Formula  Symmetry  Functional  Result
Ce3NiPt2InSn2  Amm2  DFT-r2SCAN  EFG Vzz (Pt) 43.6 ×10²¹ V/m²; Pt quadrupolar asymmetry parameter ηQ 0.11
Au6GeBi2  P-3m1  DFT-r2SCAN  EFG Vzz (Au) -7.13 ×10²¹ V/m²; Au quadrupolar asymmetry parameter ηQ 0.25; absolute value of the nuclear quadrupole coupling constant of gold 94.3 MHz; highest zero-field quadrupole resonance frequency of the Au nuclei 47.7 MHz